Computed values

Task: estimate the r²SCAN result for Nb-site Fe in niobium mononitride (NbN) (space group P-6m2, hexagonal) (remark: not checked against measurements).
Answer: solution energy (against bulk Fe and bulk Nb) 2.78 eV

Q: What does r²SCAN give for an extra Mg atom in amorphous Si4O5N2 (charge 0, mean over cells' lowest sites) (remark: not checked against measurements; a learned potential made the glass)?
A: The solution energy (against bulk Mg) is -0.64 eV and the solution energy (against a free Mg atom) is -2.35 eV.